Calculated properties

We ran r2SCAN+rVV10 on the reaction O-SiH2I* + NH3 → O-SiH2(NH2)* + HI (co-reactant's ligand exchange; following O-H* + SiH2I2 → O-SiH2I* + HI; the grafted Si is bonded to one O of the surface) on hydroxylated (101) surface of α-cristobalite SiO₂, 4.9 OH nm⁻², all single silanols (1.63 nm² cell) (remark: the saddle covers only part of the step) and found that its Si-N distance at the transition state (a bond that the reaction forms) is 1.97 Å, its H-O distance at the transition state (a bond that the reaction forms) is 1.94 Å, its H-I distance at the transition state (a bond that the reaction forms) is 3.78 Å, its N-H distance at the transition state (a bond that the reaction breaks) is 1.03 Å, its O-H distance at the transition state (a bond that the reaction breaks) is 0.97 Å and its Si-I distance at the transition state (a bond that the reaction breaks) is 2.83 Å. We ran r2SCAN+rVV10 on the reaction SiMe2(nBu)(NMe2) → SiMe2(nBu)* + NMe2* (SiMe2(nBu)(NMe2) = butyl(dimethylamino)dimethylsilane) on clean TiN(100) (1.16 nm² cell) (remark: crowded by its periodic images) and found that its Si-N distance at the transition state (a bond that the reaction breaks) is 1.98 Å and its lower bound on the transition state's imaginary frequency is 114 cm-1.